Computed values

1. AP-AlSe/SnS2 with GaSe-type AlSe above SnS2, AbC BaaB stacking, stacking written from the bottom layer up, anion sites capitalized, lattice mismatch fully accommodated by strain: HSE06-D3(BJ) on r2SCAN+rVV10 geometries (remark: not checked against measurements) electrostatic potential step (vacuum above minus below) 35.1 mV